Task: estimate the ωB97M-V//r2SCAN+rVV10 result for the reaction Sn(tfac)3* + F* → Sn vacancy + SnF(tfac)3(g) (tfac = trifluoroacetylacetonate) at a top Sn atom (originally bonded to 6 F) on SnF4(001) (1.65 nm² cell) (remark: not checked against measurements; a state may be metastable; crowded by its periodic images).
Answer: energy to desorb the etch product 3.53 eV

Q: What does HISS give for Ga on Hf's site next to a vacancy of O in HfZrO4 (Pc) (on the O site with 2 Hf + 1 Zr neighbours at a mean 2.11 Å, net spin 1 μB at charge +2 and 0 μB at charge +1) (remark: such barriers missed their lab check, and real ones can be far lower)?
A: The E_b (Marcus), electron capture, q = +2 is 2.47 eV.